Formula, Theory, Work of separation [J/m²], Shortest distance across [Å], Interface dipole [eV]
tetragonal AlGaAs2(100) [zincblende (110)]/cubic CaO(100) stack, r²SCAN+rVV10, 0.761, 1.83, 3.06